First-principles data

Formula; Symmetry; Theory; Unit-cell edge length a [Å]; lab value
europium hexaboride; Pm3̄m, #221; r2SCAN; 4.153; a = 4.182 Å (CaB6 type)